Formula	Symmetry	System	Functional	E_opt (lowest bright exciton, band gap from HSE06) [eV]
Na3OBr	Pm-3m	gap: HSE06	the Bethe-Salpeter equation (on r2SCAN's bands, from HSE06's gap)	2.81
tin niobate (SnNb2O6)	C2/c, no. 15	gap: HSE06	the Bethe-Salpeter equation (on r2SCAN's bands, from HSE06's gap)	2.40
Sr2CuO2Cl	R-3m, no. 166	gap: HSE06	the Bethe-Salpeter equation (on r2SCAN's bands, from HSE06's gap)	2.97
KNaTeO3	P-3, no. 147	gap: HSE06	the Bethe-Salpeter equation (on r2SCAN's bands, from HSE06's gap)	3.37
bismuth zinc vanadium oxide BiZn2VO6	P-1, no. 2	gap: HSE06	the Bethe-Salpeter equation (on r2SCAN's bands, from HSE06's gap)	3.50
alpha-quartz germanium dioxide	-	gap: HSE06	the Bethe-Salpeter equation (on r2SCAN's bands, from HSE06's gap)	4.82
Ruddlesden–Popper Sr3Ti2O7	I4/mmm, no. 139	gap: HSE06	the Bethe-Salpeter equation (on r2SCAN's bands, from HSE06's gap)	3.41
Li2HfTeO6	R3, no. 146	gap: HSE06	the Bethe-Salpeter equation (on r2SCAN's bands, from HSE06's gap)	4.85
KLaTiO4	P4/nmm	gap: HSE06	the Bethe-Salpeter equation (on r2SCAN's bands, from HSE06's gap)	3.82